Simulation summary

Task: estimate the HSE06 on r2SCAN+rVV10 geometries result for Pca2₁ Hf0.5Zr0.5O2 with 12.5% Y on cation sites, compensated by vacancies on 3.12% of O sites (zero stress, one Hf14Zr14Y4O62 SQS supercell, best unconstrained minimum-energy path found for switching 32 f.u.).
Answer: calculated E_gap (at the transition state) 5.4 eV

Task: estimate the scalar-relativistic r2SCAN result for the Kr + Nb system (two neutral atoms in free space) (lowest electronic state found, unrestricted calculation).
Answer: ⟨S²⟩ value at R = 0.3 Å 3.77, ⟨S²⟩ value at R = 0.35 Å 0.76, ⟨S²⟩ value at R = 0.4 Å 0.76, ⟨S²⟩ value at R = 0.45 Å 0.75, ⟨S²⟩ value at R = 0.5 Å 3.75 and ⟨S²⟩ value at R = 0.6 Å 3.75